Calculated properties

## rhombohedral antimony triiodide, ultrathin sheet, 2 ML
PBE+D3(BJ) results
IP: 6.00 eV

## beta-indium monoselenide, ultrathin sheet, 1-layer
DFT-LDA results
IP: 6.22 eV

## rhombohedral CdBe₄S₃Se₂ (space group R3m), (112̄0) surface, film 7.2 angstroms in thickness
r²SCAN+D4 results
IP: 6.28 eV

## ordered GaSe₀.₅S₀.₅, ultrathin sheet
GGA-PBEsol results
IP: 6.02 eV

## 3R-molybdenum diselenide, ultrathin sheet, 2 ML
DFT-LDA results
remark: doubtful
IP: 5.31 eV

## monoclinic Ba₂LaNbO₆ (space group C2/m), (010) surface, film 12.3 angstroms in thickness
GGA-PBE results
IP: 4.95 eV

## tetragonal rutile tin dioxide, (100) surface, film 4.8 angstroms in thickness
RPBE results
IP: 7.75 eV
expt.: SnO2 (P42/mnm): ionisation energy 8.6 eV

## monoclinic BaThTe₄ (space group C2/m), (110) surface, film 5.7 angstroms in thickness
r²SCAN results
IP: 5.36 eV

## trigonal Ga₂AlAs₃ (space group P3m1), (112̄0) surface, film 8.1 angstroms in thickness
GGA-PBE results
IP: 5.11 eV

## InGaZnO4 (space group R3m), (11-20) surface, 8.3 Å film
HSE results
IP: 7.20 eV

## rhombohedral ordered Mg₀.₅Zn₀.₅O (space group R3̄m), (112̄0) surface, film 4.6 angstroms in thickness
GGA-PBE results
IP: 4.35 eV

## tungsten disulfide, neutral Va_{W} defect in a sheet, 36-atom host supercell
HSE results
IP: 6.02 eV